* monoclinic Ba2Ti6O13 (space group C2/m, monoclinic), interstitial Ba diffusion, ion charge: 2, path: the easiest: HSE06 on a learned potential's paths migration barrier 2.47 eV
* zinc monoselenide (ZnSe), interstitial Na diffusion, zinc-blende, charge state +1: RPA+ on r²SCAN's orbitals (remark: this method missed its lab check) migration barrier (in all three dimensions) 0.95 eV
* cubic aluminium arsenide (AlAs) (space group F-43m, cubic), interstitial C diffusion, zinc-blende, charge state 0, unpaired electrons: 2: r2SCAN (remark: The search reached its limit of time before it had tried every likely hop, so a lower path is likelier than usual; If the spin changes on the way, to 0 unpaired electrons, the barrier in r2SCAN could be as low as 0.93 eV; If the spin changes on the way, to 0 unpaired electrons, the barrier in HSE06 could be as low as 0.80 eV) migration barrier (in all three dimensions) 1.47 eV
* CaF2 (space group Fm-3m), Cl migration by the interstitial mechanism, fluorite-type, charge +1: r2SCAN migration barrier (in all three dimensions) 1.01 eV
* orthorhombic Ba2CuO3 (space group Immm, orthorhombic), Vac_O migration, ion charge: -2, path: the easiest: r²SCAN on a learned potential's paths migration barrier 1.12 eV
* LiTaO3 (space group R3c), Sb migration by the interstitial mechanism, rhombohedral, charge +3: r2SCAN migration barrier (within the (0 0 1) plane) 4.33 eV, upper bound on the migration barrier (in all three dimensions) 4.51 eV
* zinc telluride (ZnTe), interstitial B diffusion, zinc-blende, charge state +1: RPA+ on HSE06's orbitals (remark: In earlier runs, with structures that HSE06 relaxed itself, its barrier was 0.99 eV, so r2SCAN's may not suit this or the later methods; this method missed its lab check) migration barrier (in all three dimensions) 0.68 eV
* cubic barium zirconium oxide (space group Pm-3m, cubic), interstitial Ba diffusion, ion charge: 2, path: the easiest: HSE06 on a learned potential's paths migration barrier 0.85 eV